According to hybrid DFT (HSE06), Li3MnSbO6 [C2] has a calculated Eg of 4.2 eV.

According to hybrid DFT (HSE06), C10H6CdN10O6 [C2/c] has a calculated Eg of 2.9 eV.